First-principles data

Calculations on an In atom (bonded to 6 O at 2.11 to 2.35 Å) in amorphous In-Ga oxide (In:Ga = 1:5) (defect-free, quenched sample 8) with r2SCAN with semicore states (remark: such values missed their lab check, which had only other elements; a learned potential made the glass) yield a nuclear quadrupole interaction constant C_Q(¹¹⁵In) of 186 MHz.
With LAK on r2SCAN geometries, we obtain for an O atom (of a hydroxyl; neighbours In at 2.11 Å (which has 6 O), In at 2.20 Å (6 O), In at 2.33 Å (6 O); H at 0.974 Å; 0.97 Å from the defect) at interstitial H (charge +1; as a hydroxyl; nearest metals In at 2.5 Å, In at 2.6 Å, In at 2.6 Å, In at 3.0 Å and In at 3.4 Å) in a-In2O3 (remark: such values missed their lab check; a learned potential made the glass) a nuclear quadrupole coupling constant C_Q of ¹⁷O of -6.21 MHz and an electric field gradient asymmetry parameter of 0.30.
Calculations on Pd on Ti's site in tetragonal SrTiO3 [I4/mcm] (charge -2, spin 1, about Ci symmetry, nucleus: Ti with 6 O at 1.80 to 2.02 Å, 3.89 Å from the atom with the most spin, mean of 2 alike) with HSE06 (remark: hardly checked against measurements for such a metal; some of the distortion may be the host's own; the orbital term is left out, and may be large) yield a ⁴⁷Ti anisotropic hyperfine coupling b (A∥ = a + 2b) of -0.61 MHz.
With LDA + Landauer transport, we obtain for the B20 CoSi(001) / 7 atomic planes of N-terminated rock-salt TaN(111) / B20 CoSi(001) junction (listed from the bottom up, matched at 5:12:5 surface cells, strained by up to 2.7%, each crystal's close-packed rows turned from the last one's by 7° then 7°) (remark: the same calculation in r2SCAN missed its lab check on sharp joins of pure metals; an idealized interface; a layer is distorted or partly rebuilt; sensitive to the cell, as the crystal has few channels; its magnetic state is unsure) a specific resistance of 72.9 fΩ m², an average electron reflection coefficient of 85.7 % and a Landauer G/A of 0.01176 ×10¹⁵ S/m².
With r2SCAN+rVV10//rev-vdW-DF2, we obtain for SiI4* → SiI3* + I* on Co/Si-terminated CoSi2(110) (remark: the same calculation in rev-vdW-DF2 missed its lab check) an activation barrier relative to the adsorbed reactant of 0.14 eV and a transition-state energy referenced to the vapor-phase reactant of -1.17 eV.
Calculations on the reaction ZnEt2 → ZnEt* + Et* (dissociative adsorption) on bare (-111) surface of monoclinic ZrO2 (calculated in a cell of 1.33 square nanometers) with r2SCAN+rVV10 (remark: the saddle may be that of another motion) yield an outward dipole moment of the cell at the transition state relative to the unreacted surface of 0.06 e Å.
With r2SCAN+rVV10, we obtain for the ligand transfer F* + Hhfac → hfac* + HF, which hands hfac to a top Al atom (originally bonded to 5 F) on α-AlF3(11-20) surface (simulation cell with a 1.39 nm² cross-section parallel to the surface) (remark: not checked against measurements; includes a rearrangement after desorption) an E_des of the gaseous product of -0.38 eV.
Calculations on the dissociation of adsorbed O3 into adsorbed O2 and O on O-precovered Rh(211) (7.5 O atoms per nm²) (1.07 nm² of surface per periodic cell) with optB88-vdW//rev-vdW-DF2 (remark: the same calculation in rev-vdW-DF2 missed its lab check on clean surfaces' barriers; an adsorbed state may be short-lived; the layer rearranges into a higher form than its reference, and a lower one may exist; no saddle, as the path falls straight to the products) yield an energy of the highest point on the proposed reaction path with respect to the isolated adsorbed products of 1.89 eV.
Calculations on an ordered monolayer of the thiol C11H25NS (R-SH → RS* + H*, R = 11-aminoundecyl, H* on a surface anion) on pristine (101) face of TiO2 in the anatase structure with optB88-vdW on rev-vdW-DF2 geometries (remark: this kind of calculation missed its lab check; at one density or more, protons moved, so the layer isn't quite the equation's product) yield a packing density with the lowest energy per molecule among 2.58, 3.45 and 5.17 of 2.58 molecules/nm².
Calculations on a Li dopant on a Dy site (Li_Dy) in Dy2O3 [Ia-3, No. 206] (Wyckoff 8a site, 6-fold coordinated by O, mean neighbour distance 2.28 Å) with DD-RSH-CAM yield a zero-phonon line energy E_ZPL for capture of an electron by the defect with charge -1 of 4.27 eV, a relaxation energy for electron capture in charge state -1 of 1.35 eV, a mean phonon energy Eph for capture of an electron by the -1 charge state of 46 meV, a lower bound to the Huang-Rhys S factor for electron capture at a centre in charge state -1 of 29.2, a configuration-coordinate crossing-point barrier for electron capture by the -1 charge state of 1.58 eV and a peak photon energy emitted if electron capture by the -1 charge state is radiative of 2.92 eV.
With harmonic transition-state theory on RPBE//rev-vdW-DF2, we obtain for the reaction Ni(tmeda)(C2H5)Cl* → Ni(tmeda)(C2H4)Cl* + H* on Al-terminated NiAl(100) (tmeda: tetramethylethylenediamine) (remark: a bond is so stretched that an adsorbate may be little more than its pieces; the path may rise further; only an estimate, as no saddle converged) a log₁₀(k_−1/s⁻¹), reverse step, per site with θ = 1 for each reacting adsorbate, T = 300 °C of 5.2.
With HSE06 on r2SCAN geometries, we obtain for a Ga atom (bonded to 5 O; 3.95 Å from the defect) at interstitial H (charge +1; as a hydroxyl; nearest metals Zn at 2.4 Å, Ga at 2.5 Å, Ga at 2.5 Å, In at 2.7 Å and In at 2.8 Å) in amorphous multicomponent oxide with In, Ga and Zn cations in a mole ratio of 1:4:1 (remark: such values missed their lab check; a learned potential made the glass) a C_Q(⁷¹Ga) of 23.5 MHz.
Calculations on a Ti dopant on a Hf site (Ti_Hf) in HfSiO4 [I41/amd, No. 141] (charge -1, spin 1/2, about D2d symmetry, nucleus: Si with 4 O at 1.61 to 1.63 Å, 2.97 Å from the atom with the most spin, mean of 2 alike) with HSE06 (remark: the isotropic part lacks core polarization) yield a ²⁹Si principal hyperfine coupling constant (smallest in magnitude) of -0.01 MHz, a middle principal silicon-29 HFC value by magnitude of -0.14 MHz and a largest-magnitude principal component of A(²⁹Si) of -1.69 MHz.
With DD-r2SCAN, we obtain for an As–vacancy defect pair (As_Si–V_Si) in 4H-SiC (h and k Si sites, moment 2 μB for q = +1 and 3 μB for q = 0, metastable structure for q = +1) (remark: the same atoms are lower as another defect; may be a broken-symmetry spin state; the spin is unsure) a ΔQ (+1/0) of 0.91 amu^½ Å and a largest atomic displacement between the +1 and 0 charge states of 0.13 Å.
Calculations on a Zn atom (with a share of the trapped electrons; neighbours O at 2.00, 2.02 and 2.07 Å; nearest metal In at 2.60 Å; 4.19 Å from the defect) at interstitial H (charge -1; as a hydroxyl; nearest metals Zn at 2.4 Å, In at 2.6 Å, Ga at 2.6 Å, In at 2.7 Å and In at 2.9 Å) in amorphous In-Ga-Zn oxide (In:Ga:Zn = 3:1:1) with LAK ΔSCF on r2SCAN geometries (remark: not checked against measurements; a learned potential made the glass; metals trap two of the electrons, and in HSE06 such forms are almost never as stable as charge +1; includes a lasting rearrangement of the glass; without the cell's charged background, about 0.2 eV higher per unit of positive charge) yield a Zn 2p core-level binding energy shift relative to the Zn average in the defect-free film of 0.15 eV.
Calculations on an ordered monolayer of the sulfonic acid C6H6O3S (R-SO3H → RSO3* + ½ H2, R = phenyl) on bare TiN(100) (4.48 molecules per nm², 2 per cell) with rev-vdW-DF2 (remark: this kind of calculation missed its lab check) yield a height of the monolayer's topmost atom above that of the uncoated surface, excluding hydrogen atoms of 6.6 Å.
Calculations on a Ga atom (with a share of the trapped electrons; neighbours O at 1.82, 1.88 and 1.93 Å; nearest metal Ga at 2.43 Å; 1.99 Å from the defect) at an O vacancy holding one H (charge -1; as H on metal; the missing O was bonded to 3 Ga; nearest metals Ga at 1.9 Å, Ga at 1.9 Å, Ga at 2.0 Å, Ga at 2.6 Å and Ga at 3.2 Å) in a-Ga2O3 with HSE06 ΔSCF on r2SCAN geometries (remark: not checked against measurements; a learned potential made the glass; metals trap two of the electrons; without the cell's charged background, about 0.2 eV higher per unit of positive charge) yield a Ga 2p core-level binding energy shift relative to the Ga average in the defect-free film of -0.81 eV.
Calculations on the band of the rock of NH2 bonded to Si (one mode per cell) at the reacting site after the step N-HfCl3* + N2H4 → N-HfCl2(NHNH2)* + HCl (earlier: HfCl4 binds at N-H and loses Cl as HCl) on β-Si3N4(0001) with 6.0 NH2/nm² and 6.0 NH/nm² (cell covering 1.5 square nanometres) with rev-vdW-DF2 (remark: such values missed their lab check in r2SCAN+rVV10; the product may have lower forms; less sure, as it couples to atoms that were held) yield a harm. freq. of 831 1/cm.
With HSE06 (partly with r2SCAN force constants) + T-matrix and Boltzmann transport, we obtain for interstitial N (N_i) in zinc-blende BP (1E20 defects/cc, defect charge -1, free-carrier scattering off) (remark: the same calculation in r2SCAN missed its lab check on dopants that give free carriers; from a small supercell, whose images affect the defect strongly; rough, as an atom is too loosely held to be harmonic) an average phonon-defect scattering rate at 1.5 THz of 0.13 ns⁻¹, an average phonon-defect scattering rate at 2 THz of 42 ns⁻¹, an average phonon-defect scattering rate at 3 THz of 0.61 ns⁻¹, an average phonon-defect scattering rate at 4 THz of 2.0 ns⁻¹, an average phonon-defect scattering rate at 6 THz of 42 ns⁻¹ and an average phonon-defect scattering rate at 8 THz of 79 ns⁻¹.
With LDA, we obtain for a (001) superlattice of perovskite SrTiO3 and LaScO3 (1 and 1 cation planes in turn, stress-free, space group Pc, pseudocubic axes a ≤ b) (remark: the same calculation in r2SCAN+rVV10 missed its lab check; the cell is polar, so this may be a frozen ferroelectric's response; omits the quantum motion that keeps real SrTiO3 non-polar) a soft-mode frequency along the a axis of 118 1/cm, a frequency of the b-polarised soft phonon of 118 1/cm, a frequency of the c-polarised soft phonon of 65 1/cm, a Δε_soft/ε_ion along a of 0.11, a soft-mode fraction of the ionic dielectric tensor component ε_ion,bb of 0.11 and a fraction of the c-axis ionic permittivity due to the soft mode of 0.13.
With LC-ωPBE-D3(BJ)/SMD//B3LYP-D4, we obtain for Si-Si bond cleavage in SiH2(SiH3)-SiH3 (a cluster model of silicon) by F⁻ in aqueous solution (6 additional explicit water molecules, 1 M etchant, associative pathway, not the lowest path found) (remark: this method missed its lab check; rough, as a constrained structure stands in for a saddle) a Gibbs free energy of activation ΔG‡ at 25 °C for the greatest climb from the reactants or any previously reached minimum of 119.0 kJ/mol.
With PBE0-D3(BJ) on r2SCAN+rVV10 geometries, we obtain for one CO2 molecule in GeS2 (amorphous) (at the minimum-energy site of one simulation cell, centre 2.73 Å from the closest atom of the guest-free glass, closest contact O···S = 2.97 Å) (remark: not checked against measurements; a learned potential made the glass) an E(host + dissolved gas) − E(host) − E(free gas) of -0.28 eV.
Calculations on Ga on P's site in zinc-blende GaP [F-43m] (in its lowest form at each charge) with r2SCAN (remark: not checked against measurements) yield an Ω_rel for q = -1 with EF at the valence-band maximum of 7.5 Å^3, an Ω_rel for q = -1 with EF at the conduction-band minimum of 10.6 Å^3, a formation energy shift per percent of tensile biaxial (001) strain, q = -1, at EF = EV of -47 meV/%, a minimum ∂E_form/∂ε over orientations, uniaxial tension along [110] with lateral relaxation, charge state -1, Fermi level at Ev of -45 meV/% and a max. dE_f/dε over orientations (uniaxial stress ∥ [110], tensile ε > 0, q = -1, EF = E_VBM) of -1 meV/%.
With r2SCAN, we obtain for a N–vacancy defect pair (N_i–V_Zr) in Zr3Al [Pm-3m, No. 221] (remark: not checked against measurements) an E_f − E_f,min for N sites, Zr-rich limit bounded by zero native defect formation energy of 2.39 eV, an E_f − E_f,min for N sites, Al-rich limit bounded by zero native defect formation energy of 1.96 eV and a relative formation energy of N (most stable site = 0) at chemical potentials midway between the two limits of 2.18 eV.
With r2SCAN, we obtain for an Al–vacancy defect pair (Al_Si–V_N) in sinoite (Si2N2O) (minimum-energy configuration at every charge state) (remark: not checked against measurements) an Ω_rel for q = -1 with EF at the valence-band maximum of 5.9 Å^3 and an Ω_rel for q = -1 with EF at the conduction-band minimum of -4.8 Å^3.
With rev-vdW-DF2, we obtain for Hf(HBr)(NH)Br* dissociation into Hf(NH)Br* and HBr* on the Hf/N-terminated HfN(100) surface (remark: freeing the products takes more than this barrier; a reactant or product has no intact minimum; further bonds break past the saddle) a Hf–Br distance in the transition state, breaking bond of 3.75 Å, a modulus of the imaginary harmonic frequency of the transition structure on a rigid slab of 22 1/cm, a net charge on the adsorbate at the saddle point (Bader partitioning) of -0.59 e and a ZPE correction to the forward barrier of -0.02 eV.
Calculations on a bilayer of GaSe-type GaInS2 (S-In-Ga-S from the bottom) on HfSe2 in AbC AbbA stacking (stacking sequence read from the bottom up, capital letters denote anions, lattice-matched by strain) with rev-vdW-DF2 with spin-orbit coupling (remark: not checked against measurements) yield an absolute Γ-point VBM position (referenced to the vacuum above) of -5.179 eV, a fraction of the VBM probability density in layer 1 from the bottom of 100 %, a fraction of the VBM probability density in layer 2 from the bottom of 0.00 %, an energy of the conduction band bottom at M with the top-side vacuum level set to zero of -4.879 eV, a wavefunction weight on layer 1 from the bottom at the conduction band edge Ec of 99 % and a wavefunction weight on layer 2 from the bottom at the conduction band edge Ec of 1 %.
With PBEsol on HSE06 geometries, we obtain for a Fe dopant on a Hf site (Fe_Hf) in ordered Hf0.5Zr0.5O2 [Pc, No. 7] (polar orthorhombic, layer-by-layer Hf/Zr ordering on (001), defect charge +1, total spin 5/2, defect point group ≈ C1) (remark: a lower, rearranged state exists; not a gapped ground state in this method) a summed spin population Σρ(Fe) of 3.25 electrons, a summed spin population Σρ(Hf) of 0.01 electrons, a summed spin population Σρ(O) of 1.73 electrons and a summed spin population Σρ(Zr) of 0.02 electrons.
With binary-encounter-Bethe (BEB) theory on Hartree-Fock orbitals with an ωB97M-V threshold, we obtain for gaseous RuClBr (name: bromochlororuthenium) (remark: not checked against measurements) a total ionisation cross section σ_ion for 12 eV electrons of 0.293 Å².
Calculations on the etch step (*O)SiF3 + CF4(g) → *OCF3 + SiF4(g) (CF4 breaking the last Si-O back bond; once the site has reacted with 1 HF) on α-quartz SiO2(0001) surface with 9.7 F atoms/nm² (computational cell spanning 1.44 nm² in the surface plane) with r2SCAN+rVV10 (remark: one edge is a state of the slab's back) yield an E_HOMO − E_vac of the slab before reaction of -9.24 eV, a vacuum-referenced lowest unoccupied eigenvalue of the slab prior to the step of -2.67 eV and a highest occupied orbital energy ε_HOMO of the slab relative to E_vac (post-step, any volatile product removed) of -9.16 eV.
With r2SCAN, we obtain for an In atom (bonded to 4 O and 1 H; to 5 O without the defect; 2.05 Å from the defect) at an O vacancy holding two H (charge 0; as two H on metals; the missing O was bonded to 2 In and 1 Zn; nearest metals Zn at 1.9 Å, In at 2.2 Å, In at 2.4 Å, Zn at 3.2 Å and In at 3.4 Å) in amorphous In-Zn oxide (In:Zn = 5:1) (remark: such values missed their lab check, which had only other elements; a learned potential made the glass; the structure isn't a minimum in HSE06) a nuclear quadrupole interaction constant C_Q(¹¹⁵In) of -224 MHz and an electric field gradient asymmetry parameter of 0.47.
With PBEsol on r2SCAN geometries, we obtain for vacancy-mediated W diffusion in PtAl2 [Fm-3m, No. 225] (substitutional on the Al site, paired with an Al vacancy, chemical potentials limited by the elemental phases or spontaneous vacancy formation, competing compounds neglected) (remark: the same calculation in r2SCAN missed its lab check; diffusion in real samples may be far faster) an activation energy for diffusion including vacancy formation in the platinum-rich limit of 2.80 eV and an activation energy for diffusion including vacancy formation in the aluminum-rich limit of 4.10 eV.